First-principles data

* Rh14CuAl (space group P4/mmm), neutral Al-on-Rh antisite (site 3 of 5), 32-atom cell, from the pure elements: r2SCAN+SOC (remark: doubtful: it includes the strain energy of another functional's geometry) defect formation enthalpy ΔHf -1.7 eV
* rhombohedral MgCu₅ (space group No. 155), (101̄0)-oriented surface, d_slab = 7.8 Å: BEEF-vdW electronic density of states near the Fermi level (within about 0.2 eV) 0.331 states/eV per atom
* tetragonal Zr₄CoPt (space group No. 97): HSE06 electronic density of states near the Fermi level (within about 0.2 eV) 0.962 states/eV per atom
* monoclinic RhAu₃Cu₄ (space group No. 12), (100)-oriented surface, d_slab = 4.0 Å: HSE06 electronic density of states near the Fermi level (within about 0.2 eV) 0.306 states/eV per atom